First-principles data

Nb4NiInC2 (11-20) surface (P-6m2, hexagonal), thickness t = 6.2 Å
functional: HISS
computed E_g: 0.0 eV

Sr2SI2 (C2/m, monoclinic)
functional: rev-vdW-DF2
computed E_g: 2.8 eV

Al5N2PSb2 (Imm2, orthorhombic)
functional: HSE06
computed E_g: 0.0 eV

TiGeO4 (110) surface (C2/m, monoclinic), thickness t = 7.0 Å
functional: HISS
computed E_g: 5.5 eV

chalcopyrite-type ZnGeP2
functional: HISS
computed E_g: 2.2 eV
experiment: band gap = 2.2 eV (chalcopyrite, 0 K, direct)

Ca2HfIr3 (10-10) surface (P63/mmc, hexagonal), thickness t = 14.7 Å
functional: PBEsol
computed E_g: 0.0 eV

InMnF3 (010) surface (Ama2, orthorhombic), thickness t = 13.5 Å
functional: PBEsol+DMFT
remark: not the ground state
computed E_g: 3.5 eV

Ag4Cu (110) surface (Pmmm, orthorhombic), thickness t = 4.5 Å
functional: r2SCAN+SOC
computed E_g: 0.0 eV